Computed values

Within r2SCAN+rVV10, O on N's site beside O on N's site in free-standing monolayer h-BN (remark: such values missed their lab check) is found to have a trap level E$_{t}$ − E$_{v}$ (1+/2+) of 0.31 eV, an ε(+2/+1) vs. vacuum of -5.73 eV, a trap level E$_{t}$ − E$_{v}$ (0/1+) of 1.96 eV, an ε(+1/0) vs. vacuum of -4.08 eV, a trap level E$_{t}$ − E$_{v}$ (1−/0) of 4.90 eV and an ε(0/-1) vs. vacuum of -1.14 eV.
Cl incorporated on the S sublattice in cubic Zn$_{4}$SeS$_{3}$ in P-43m (ordered phase of the alloy) was studied in HSE06 (remark: a charge may not be stable; the host's gap may be too narrow; this method missed its lab check), where its trap level E$_{t}$ − E$_{v}$ (1−/1+) equals 2.96 eV and its trap depth E$_{c}$ − E$_{t}$ (1−/1+) equals 0.07 eV.
Within DD-RSH-CAM, the Au interstitial in 1T-hafnium disulfide in P-3m1 (remark: a lower state may be missing; spin-orbit coupling matters here, and is left out; less sure for a partly filled d or f shell; a charge may not be stable; this method missed its lab check) is found to have a trap level E$_{t}$ − E$_{v}$ (1+/2+) of 0.49 eV and a trap depth E$_{c}$ − E$_{t}$ (1+/2+) of 1.58 eV.
Within HSE06, Gd incorporated on the Al sublattice in zinc-blende aluminum phosphide in F-43m (remark: a charge may not be stable; 4f levels left out) is found to have a trap level E$_{t}$ − E$_{v}$ (0/1+) of 0.23 eV and a trap depth E$_{c}$ − E$_{t}$ (0/1+) of 2.05 eV.
Mn on Ta's site in Ta3N5 in Cmcm (on the 8f site with 6 N neighbours at a mean 2.09 Å) was studied in DD-RSH-CAM (remark: less sure for a partly filled d or f shell; a charge may not be stable; this method missed its lab check), where its trap level E$_{t}$ − E$_{v}$ (1+/2+) equals 0.03 eV and its trap depth E$_{c}$ − E$_{t}$ (1+/2+) equals 2.28 eV.
Within PBEsol on r2SCAN geometries, an Co atom inserted into amorphous HfAl$_{2}$O$_{5}$ (averaged over cells with only the lowest-energy site of each counted) (remark: not checked against measurements; a learned potential made the glass) is found to have a trap level E$_{t}$ − E$_{v}$ (2+/3+) of 0.76 eV, a trap level E$_{t}$ − E$_{v}$ (1+/2+) of 2.19 eV and a trap level E$_{t}$ − E$_{v}$ (0/1+) of 3.12 eV.
Within G0W0 from r2SCAN + r2SCAN relaxation energies, Re incorporated on the Hf sublattice in HZO in Cmmm (remark: spin-orbit coupling matters here, and is left out; less sure for a partly filled d or f shell; the carriers may be the host's own; a charge may not be stable; the host's gap may be too narrow; not converged with the cell's size; not checked against measurements) is found to have a trap level E$_{t}$ − E$_{v}$ (3−/2−) of 5.24 eV.
The Ni interstitial in cubic GaAl$_{3}$P$_{4}$ in P-43m (ordered phase of the alloy) was studied in r2SCAN with HSE06 band edges (remark: a lower state may be missing; less sure for a partly filled d or f shell; a charge may not be stable), where its trap level E$_{t}$ − E$_{v}$ (1+/2+) equals 0.11 eV and its trap depth E$_{c}$ − E$_{t}$ (1+/2+) equals 2.19 eV.
Fe incorporated on the Ga sublattice neighboring Hf incorporated on the Ga sublattice in monoclinic gallium oxide (ground-state configuration in each charge state) was studied in r2SCAN (remark: not checked against measurements), where its trap level E$_{t}$ − E$_{v}$ (0/1+) equals 2.60 eV, its ∂(ε(+1/0) − E$_{VBM}$)/∂P equals 15 meV/GPa and its pressure coefficient of the energy separation from the (+1/0) level up to the CBM equals 30 meV/GPa.
Al incorporated on the Si sublattice neighboring O incorporated on the C sublattice in 4H-silicon carbide (ground-state configuration in each charge state) was studied in r2SCAN (remark: not checked against measurements), where its trap level E$_{t}$ − E$_{v}$ (1−/0) equals 2.53 eV, its ∂(ε(0/-1) − E$_{VBM}$)/∂P equals 9 meV/GPa and its pressure coefficient of the energy separation from the (0/-1) level up to the CBM equals -6 meV/GPa.
Pt on Ta's site in Aurivillius-phase SrBi2Ta2O9 in Cmc21 was studied in r2SCAN with HSE06 band edges (remark: spin-orbit coupling matters here, and is left out; less sure for a partly filled d or f shell; a lower state may be missing; the host's gap is unsure), where its trap level E$_{t}$ − E$_{v}$ (3−/1−) equals 3.40 eV and its trap depth E$_{c}$ − E$_{t}$ (3−/1−) equals 0.37 eV.
Within HSE06 + a hydrogenic model with r2SCAN's band mass, Hf incorporated on the Ba sublattice in tetragonal barium titanate in P4mm (remark: the perfect host is probably unstable at 0 K; spin-orbit coupling matters here, and is left out; less sure for a partly filled d or f shell; the host's gap is unsure) is found to have a trap level E$_{t}$ − E$_{v}$ (1+/2+) of 3.35 eV, a trap depth E$_{c}$ − E$_{t}$ (1+/2+) of 0.00 eV, a trap level E$_{t}$ − E$_{v}$ (0/1+) of 3.35 eV and a trap depth E$_{c}$ − E$_{t}$ (0/1+) of 0.00 eV.
Within DD-r2SCAN, a vacancy of Zn next to interstitial H in wurtzite ZnO in P63mc (net spin 1 μB at charge 0 and 0 μB at charge -1) is found to have a trap level E$_{t}$ − E$_{v}$ (1−/0) of 1.17 eV and a trap depth E$_{c}$ − E$_{t}$ (1−/0) of 2.18 eV.
Within r2SCAN, Y incorporated on the La sublattice neighboring Y incorporated on the La sublattice in hexagonal lanthanum oxide (ground-state configuration in each charge state) (remark: its two charges lie on unlike sites or axes; one charge would lose its carrier to a band; not checked against measurements) is found to have a trap level E$_{t}$ − E$_{v}$ (0/1+) of -0.05 eV, a ∂(ε(+1/0) − E$_{VBM}$)/∂P of -18 meV/GPa and a pressure coefficient of the energy separation from the (+1/0) level up to the CBM of 19 meV/GPa.
Within HSE06, Pt incorporated on the Al sublattice in cubic InAl$_{3}$As$_{4}$ in P-43m (ordered phase of the alloy) (remark: spin-orbit coupling matters here, and is left out; less sure for a partly filled d or f shell) is found to have a trap level E$_{t}$ − E$_{v}$ (0/1+) of 0.47 eV, a trap depth E$_{c}$ − E$_{t}$ (0/1+) of 1.68 eV, a trap level E$_{t}$ − E$_{v}$ (1−/0) of 0.96 eV, a trap depth E$_{c}$ − E$_{t}$ (1−/0) of 1.19 eV, a trap level E$_{t}$ − E$_{v}$ (2−/1−) of 1.73 eV and a trap depth E$_{c}$ − E$_{t}$ (2−/1−) of 0.42 eV.
Fe incorporated on the Nb sublattice in ζ-niobium pentoxide was studied in DD-RSH-CAM (remark: less sure for a partly filled d or f shell; this method missed its lab check), where its trap level E$_{t}$ − E$_{v}$ (3−/2−) equals 4.36 eV and its trap depth E$_{c}$ − E$_{t}$ (3−/2−) equals 0.45 eV.
Hf on Al's site next to Zr on Al's site in wurtzite AlN in P63mc (in its lowest form at each charge) was studied in HSE06 (remark: its two charges lie on unlike sites or axes; not checked against measurements), where its trap level E$_{t}$ − E$_{v}$ (0/1+) equals 4.17 eV, its ∂(ε(+1/0) − E$_{VBM}$)/∂P equals -1 meV/GPa and its pressure coefficient of the energy separation from the (+1/0) level up to the CBM equals 45 meV/GPa.
Ag on Si's site in Si2CN4 in Aea2 was studied in r2SCAN with HSE06 band edges (remark: less sure for a partly filled d or f shell; an unsure finite-size correction; the host's gap may be too narrow), where its trap level E$_{t}$ − E$_{v}$ (3−/2−) equals 3.79 eV and its trap depth E$_{c}$ − E$_{t}$ (3−/2−) equals 1.98 eV.
an extra Fe atom in fluorosilicate glass (SiOF) with 7% F (averaged over cells with only the lowest-energy site of each counted) was studied in PBEsol on r2SCAN geometries (remark: not checked against measurements; the glass is a bond-switching model; inside a band), where its trap level E$_{t}$ − E$_{v}$ (2+/3+) equals -1.13 eV.
Within r2SCAN with HSE06 band edges, Cr incorporated on the Mg sublattice in orthorhombic MgZnO$_{2}$ in Pmc2$_{1}$ (ordered phase of the alloy) (remark: less sure for a partly filled d or f shell; the host's gap may be too narrow; this method missed its lab check) is found to have a trap level E$_{t}$ − E$_{v}$ (1+/2+) of 2.16 eV, a trap depth E$_{c}$ − E$_{t}$ (1+/2+) of 1.70 eV, a trap level E$_{t}$ − E$_{v}$ (0/1+) of 3.50 eV and a trap depth E$_{c}$ − E$_{t}$ (0/1+) of 0.36 eV.
Within HSE06 + a hydrogenic model with r2SCAN's band mass, Se on Sb's site in zinc-blende GaSb in F-43m (remark: an unsure finite-size correction; not converged with the cell's size; spin-orbit coupling matters here, and is left out; this method missed its lab check) is found to have a trap level E$_{t}$ − E$_{v}$ (0/1+) of 0.88 eV and a trap depth E$_{c}$ − E$_{t}$ (0/1+) of 0.00 eV. Experimentally, GaSb (phase not stated) has a defect level below the conduction band of 0.07 eV (for Se, 77 K, donor, electrical measurements).
Within r2SCAN+rVV10 with HSE06 band edges, Pd incorporated on the Mg sublattice in tetragonal MgZnSe$_{2}$ in P-4m2 (ordered phase of the alloy) (remark: less sure for a partly filled d or f shell; a charge may not be stable; the host's gap may be too narrow) is found to have a trap level E$_{t}$ − E$_{v}$ (2−/1−) of 2.87 eV and a trap depth E$_{c}$ − E$_{t}$ (2−/1−) of 0.08 eV.
Within HSE06, Au incorporated on the Al sublattice in corundum (alumina) (total spin moment of 0 μB in the +2 charge state and 1 μB in the +1 charge state) is found to have a trap level E$_{t}$ − E$_{v}$ (1+/2+) of 1.84 eV and a trap depth E$_{c}$ − E$_{t}$ (1+/2+) of 6.27 eV.
Within r2SCAN+rVV10 with HSE06 band edges, Cu incorporated on the Al sublattice in tetragonal GaAlSb$_{2}$ in P-4m2 (ordered phase of the alloy) (remark: spin-orbit coupling matters here, and is left out; less sure for a partly filled d or f shell; a charge may not be stable; this method missed its lab check) is found to have a trap level E$_{t}$ − E$_{v}$ (2−/1−) of 0.40 eV and a trap depth E$_{c}$ − E$_{t}$ (2−/1−) of 0.69 eV.
Within HSE06, Be incorporated on the Ga sublattice neighboring Zn incorporated on the Ga sublattice in gallium nitride (ground-state configuration in each charge state) (remark: the pair may not be bound; not checked against measurements) is found to have a trap level E$_{t}$ − E$_{v}$ (2−/1−) of 1.09 eV, a ∂(ε(-1/-2) − E$_{VBM}$)/∂P of -1 meV/GPa and a pressure coefficient of the energy separation from the (-1/-2) level up to the CBM of 39 meV/GPa.
Ir incorporated on the Si sublattice in zircon-type ZrSiO$_{4}$ was studied in HSE06 (remark: spin-orbit coupling matters here, and is left out; less sure for a partly filled d or f shell; the host's gap may be too narrow), where its trap level E$_{t}$ − E$_{v}$ (2+/3+) equals 0.31 eV, its trap depth E$_{c}$ − E$_{t}$ (2+/3+) equals 6.15 eV, its trap level E$_{t}$ − E$_{v}$ (1+/2+) equals 1.29 eV, its trap depth E$_{c}$ − E$_{t}$ (1+/2+) equals 5.17 eV, its trap level E$_{t}$ − E$_{v}$ (0/1+) equals 2.19 eV and its trap depth E$_{c}$ − E$_{t}$ (0/1+) equals 4.27 eV.
Within DD-RSH-CAM + a hydrogenic model with r2SCAN's band mass, Se incorporated on the Sb sublattice in cubic Al$_{8}$SbAs$_{7}$ in F-43m (ordered phase of the alloy) (remark: this method missed its lab check) is found to have a trap level E$_{t}$ − E$_{v}$ (0/1+) of 1.75 eV and a trap depth E$_{c}$ − E$_{t}$ (0/1+) of 0.03 eV.
S incorporated on the O sublattice neighboring the H interstitial in m-hafnium oxide (O site with 3 Hf ligands, mean bond length 2.08 Å, net spin moment 0 μB when the charge is +1 and 1 μB when it is 0) was studied in r2SCAN (remark: one charge is never the lowest (negative U); this method missed its lab check), where its trap level E$_{t}$ − E$_{v}$ (0/1+) equals 4.53 eV and its trap depth E$_{c}$ − E$_{t}$ (0/1+) equals 0.06 eV.
Within HSE06, the Au interstitial in beta-molybdenum disilicide in P6$_{2}$22 (remark: an unsure finite-size correction; a lower state may be missing; spin-orbit coupling matters here, and is left out; less sure for a partly filled d or f shell; this method missed its lab check) is found to have a trap level E$_{t}$ − E$_{v}$ (1−/1+) of 0.41 eV and a trap depth E$_{c}$ − E$_{t}$ (1−/1+) of 0.13 eV.
Within r2SCAN+rVV10, F on Se's site in free-standing monolayer GeSe (puckered) (remark: the same atoms are lower as another defect; an unsure charge correction; such values missed their lab check) is found to have a trap level E$_{t}$ − E$_{v}$ (2−/1−) of 1.97 eV, a trap depth E$_{c}$ − E$_{t}$ (2−/1−) of -0.36 eV and an ε(-1/-2) vs. vacuum of -3.02 eV.
Within HISS, Si on N's site next to interstitial H in beta-Si3N4 in P63/m (on the N site with 3 Si neighbours at a mean 1.74 Å, net spin 0 μB at charge +2 and 1 μB at charge +1, in a metastable form at charge +2) (remark: one charge is never the lowest (negative U); the pair isn't bound at some charges; this method missed its lab check) is found to have a trap level E$_{t}$ − E$_{v}$ (1+/2+) of 1.92 eV and a trap depth E$_{c}$ − E$_{t}$ (1+/2+) of 4.71 eV.
Within DD-r2SCAN, In on Zn's site next to a vacancy of Se in zinc-blende ZnSe in F-43m (in its lowest form at each charge) (remark: the pair may not be bound; not checked against measurements) is found to have a trap level E$_{t}$ − E$_{v}$ (1+/3+) of 0.45 eV, a ∂(ε(+3/+1) − E$_{VBM}$)/∂P of -107 meV/GPa and a pressure coefficient of the energy separation from the (+3/+1) level up to the CBM of 177 meV/GPa.